C₁₆H₂₂Br₆F₂N₂Pb [P1̄] / DFT-LDA (remark: doubtful) / average high-frequency dielectric constant 4.064 / isotropically averaged refractive index n(λ → ∞) 2.016